RaMnN3 (Cmcm) was studied in PBEsol, where its cell length a equals 4.191 Å, its lattice parameter b equals 12.58 Å and its unit-cell parameter c equals 5.704 Å.